Q: What does RPBE give for tetragonal Ti2CaBaO6 [#123] (sheared by +3.6% between the [110] and [001] axes)?
A: The electron effective mass is 0.60 m_0.